Computed values

Q: What does DFT (r2SCAN) give for AlN:Ca,Hf (8.33 and 8.33 cat%, respectively), layered hexagonal structure with the layers fixed flat (film constrained in plane to the (0001) net of the wurtzite phase, equibiaxial strain +1%, alloy modeled by one Al40Ca4Hf4N48 SQS) (remark: the same calculation in HSE06 missed its lab check)?
A: The computed energy band gap (counting any defect levels) is 2.21 eV.